DFT results

- amorphous form of InGaZnO<sub>4</sub>, In atom (bonded to 6 O; 3.07 Å from the defect) at interstitial H (charge -1; as a hydroxyl; nearest metals Ga at 2.5 Å, In at 2.6 Å, Zn at 2.8 Å, Zn at 2.9 Å and In at 3.1 Å): DFT (r2SCAN) (remark: not checked against measurements; a learned potential made the glass; it may ionize in a larger cell; metals trap two of the electrons, and in HSE06 such forms are almost never as stable as charge +1; without the cell's charged background, about 0.2 eV higher per unit of positive charge; with the core hole its sign may differ) In 1s BE shift (initial state only) vs. mean In BE of the defect-free film -0.04 eV, initial-state In 1s core-level shift (CLS) from the same atom's binding energy in the pristine structure 0.15 eV